First-principles data

## C17H16N2O3 (P-1, no. 2)
r2SCAN+rVV10 results
average C Bader charge: 0.10 e
average H Bader charge: 0.08 e
average O Bader charge: -0.69 e
average N Bader charge: -0.45 e

## Na2CoGeO4 (Pc, no. 7)
HSE results
calculated Eg: 3.21 eV